Computed values

DFT (r2SCAN) run on Σ = 3 (111) symmetric tilt boundary about [1-10] in bcc tungsten decorated with interstitial phosphorus, P boundary coverage Γ = 1/(0.17 nm²), extension normal to the boundary at 0 K with the in-plane lattice clamped, bicrystal with 30 sites, least width 4.5 Å and 14 Å between adjacent boundaries, its length with clean boundaries defining zero strain (remark: not fully relaxed) finished: radius of the largest void, to the nearest nucleus (at 15% strain) = 2.5 Å, largest lateral slip between neighbouring atoms (at 15% strain) = 1.4 Å